the (2 0 1) melilite-type Sr<sub>2</sub>ZnGe<sub>2</sub>OS<sub>6</sub> surface (terminated by S over S, from the bulk band edges) was studied in r2SCAN meta-GGA, where its electron affinity equals 3.8 eV.

Within HSE06 hybrid DFT, the (10-10) hexagonal perovskite Ba<sub>3</sub>LaRu<sub>2</sub>O<sub>9</sub> surface (terminated by a half layer of Ba<sub>2</sub>La<sub>2</sub> over O, from the bulk band edges) is found to have an ionization potential of 2.7 eV.